First-principles data

formula & system & functional & remark & nuclear quadrupole coupling constant C_Q of ¹⁷O [MHz] \\
\hline
amorphous InGaZnO4 & O atom (bonded to 2 In and 1 Ga; 3.49 Å from the defect) at interstitial H (charge +1; as a hydroxyl; nearest metals Zn at 2.5 Å, Zn at 2.5 Å, In at 2.6 Å, In at 2.8 Å and In at 3.1 Å) & LAK on r2SCAN geometries & such values missed their lab check; a learned potential made the glass; includes a lasting rearrangement of the glass & 5.83 \\